Calculated properties

## Hf2Zr2N3 (C2/m)
r²SCAN results
density ρ: 10.19 g cm⁻³
formation energy ΔEcp relative to the most competing phases: 31 meV/atom
cohesive energy: 7.18 eV atom⁻¹
density of states at the Fermi level: 0.35 per eV per atom

## ThGe2 (Cmmm)
r²SCAN results
shear elastic modulus: 55 GPa
elastic modulus: 137 GPa

## Sc2RuHg (P4/mmm)
r²SCAN results
formation energy: -0.6 eV atom⁻¹

## Sc16Cu32Ga15Ge (Im-3m)
r²SCAN results
shear elastic modulus: 40 GPa
elastic modulus: 107 GPa